trigonal Pb5 S6 Zn1 (space group P3̄m1, No. 164) by SevenNet-l3i5 (machine-learned potential) -> elastic constant C11 -1512 GPa, elastic constant C12 1631 GPa, elastic constant C13 43.19 GPa, elastic constant C33 83.38 GPa, elastic constant C44 -592.5 GPa
tetragonal In2 Ni3 W1 (space group P4/mmm, No. 123) by SevenNet-0 (machine-learned potential) (remark: doubtful: it relaxed to a cell whose proportions differ from the given one's by over 8%) -> elastic constant C11 155.8 GPa, elastic constant C12 169.4 GPa, elastic constant C13 125.4 GPa, elastic constant C33 180.8 GPa, elastic constant C44 36.86 GPa
RbMgAs3O6 (space group R3) by MACE-MPA-0 (machine-learned potential) -> elastic constant C11 12.17 GPa, elastic constant C12 4.27 GPa, elastic constant C13 4.71 GPa, elastic constant C33 55.88 GPa, elastic constant C44 1.56 GPa
rhombohedral Ag1 Ir1 S2 (space group R3m, No. 160) by DFT-PBEsol (remark: doubtful: the cell is unstable against strain in DFT) -> elastic constant C11 160.9 GPa, elastic constant C12 85.41 GPa, elastic constant C13 82.03 GPa, elastic constant C33 119.0 GPa, elastic constant C44 -40.95 GPa